Calculated properties

crystal  space group  method  computed energy band gap [eV]
Bi₄In₄Ba₃  Immm  r2SCAN+rVV10  0.00
Fe₄ZrY  F4̄3m  r²SCAN  0.00
MoW₃  Fm3̄m  HSE  0.00
Ba₃B₂O₆  R3̄c  HSE  6.02
LiSiB  F-43m  HSE  0.68
Fe₁₉Si₁₂O₄₈  P1̄  r2SCAN+U+rVV10  0.95
Bi8Se3  R-3m  HSE  0.00
Ga₂Ni₃Mg  P6₃/mmc  r²SCAN  0.00